DFT results

- NbBiTe4 (space group Pmn2_1), (100) face, 3.8 Å slab: PBEsol conduction band minimum below the vacuum level 4.0 eV
- Zn2MgO3 (space group P3m1), neutral Zn vacancy (V_Zn) (site 4 of 4), supercell size: 36 atoms, reference: pure elements: SevenNet-l3i5 (machine-learned potential) formation enthalpy 5.1 eV
- Zn4S3Se (space group Cm), (010) face, 7.7 Å slab: PBEsol average distance from each atom to its closest neighbor 2.283 Å, z_max − z_min of the slab's atomic positions 6.407 Å, minimum atomic pair distance r_min 2.233 Å
- Pt3Se4Te2 (space group P3m1), sheet, 1 layer: PBE (remark: doubtful) E_vac − EF 5.1 eV
- Te2Se (space group C2), (100) face, 10.8 Å slab: PBEsol calculated smallest direct gap 0.591 eV
- HgCdTe2 (space group P3m1), Al atom occupying a Hg lattice site (Al_Hg), 1 out of 9: PBEsol a-axis length 4.613 Å, c-axis length 7.462 Å, ⟨d⟩ from the doped site to its 4 NNs 2.655 Å, change in average atomic volume -0.353 %
- SiGe3C4 (space group P-43m): GFN1-xTB (tight binding) bulk modulus 173 GPa
- Ga3InAs2Sb2 (space group P3m1), (11-20) face, 6.4 Å slab: PBE ionization potential 4.9 eV
- In5GaTe2Se4 (space group P3m1), neutral Ga-on-Te antisite (site 2 of 2), 36-atom cell, from the pure elements: PET-OMat-S+D3(BJ) (machine-learned potential) formation enthalpy 1.6 eV
- Si2CGe (space group R3m): PBE+D3(BJ) (remark: doubtful: it includes the strain energy of another functional's geometry) E_f 0.3 eV/atom
- MoC (space group F-43m), (110) surface, 11.5 Å film: PBEsol average distance from each atom to its closest neighbor 1.982 Å, z_max − z_min of the slab's atomic positions 10.23 Å, minimum atomic pair distance r_min 1.920 Å
- wurtzite CdTe (space group P6_3mc), (11-20) face, 11.7 Å slab: PBE+D3 conduction band minimum below the vacuum level 3.8 eV [experiment: CdTe (cubic, F-43m): electron affinity 4.28 eV]
- CoNiAs2 (space group P-3m1), (11-20) surface, 5.4 Å film: PBE average distance from each atom to its closest neighbor 2.302 Å, z_max − z_min of the slab's atomic positions 3.667 Å, minimum atomic pair distance r_min 2.255 Å
- L12 Sn3La: WC average DOS within approximately ±0.4 eV of the Fermi level 0.559 states/eV per atom
- MoSnSSe3 (space group Cm), isolated sheet, 1 monolayer: PBE+D3(BJ) E_f -0.2 eV/atom
- Ca3SiO (space group Imma), N atom occupying an O lattice site (N_O), 25% N doping: PBEsol a-axis length 6.623 Å, b 9.312 Å, c-axis length 6.623 Å, ⟨d⟩ from the doped site to its 6 NNs 2.315 Å, change in average atomic volume 1.197 %
- HfSiO4 (space group P2_1/m): PBEsol average distance between Si and its 7 nearest neighbours 2.115 Å
- Zn3MgTe4 (space group P-43m): PBE atomic volume 31 Å^3/atom
- VNb2WO8 (space group Pmmm): PBE density ρ 6.611 g cm⁻³, average distance from each atom to its closest neighbor 2.001 Å, a-axis length 2.905 Å, b 6.862 Å, c-axis length 6.912 Å, average distance between V and its 6 nearest neighbours 2.028 Å
- GaInPAs (space group P1), neutral As vacancy (V_As) (site 3 of 3), supercell size: 24 atoms, reference: pure elements: MACE-MPA-0+D3(BJ) (machine-learned potential) formation enthalpy 1.8 eV
- HgMgSi2O6 (space group R3): WC E_f -2.3 eV/atom
- WSSe (space group Cm), isolated sheet, 1 monolayer: HSE06@PBE ionization potential 5.5 eV
- hexagonal Li3P (space group P6_3/mmc): r²SCAN calculated smallest direct gap 2.525 eV
- TiBeCTe (space group R3m), (11-20) face, 8.4 Å slab: PBE (remark: doubtful: the cells may differ in a second way, such as a distortion that only some of them made, so their differences needn't come from the stated change) average DOS within approximately ±0.2 eV of the Fermi level 0.549 states/eV per atom